Calculated properties

compound	symmetry	theory	share of polar phonons in the pure crystal's scattering of holes at 600 K [%]	ratio of the best axis's peak power factor with holes at 600 K by AMSET to the worst axis's at that doping	peak power factor with holes at 600 K by AMSET along the best axis [μW/(cm K²)]	conductivity with 10¹⁹ holes per cm³ at 600 K by AMSET [S/cm]	mobility with 10¹⁹ holes per cm³ at 600 K by AMSET [cm²/(V s)]
PtZnNa₂O₄	No. 10	AMSET without the carriers' screening of phonons (r²SCAN's bands fitted to HSE06's, with spin-orbit coupling)	99	19.3	6.5	3	2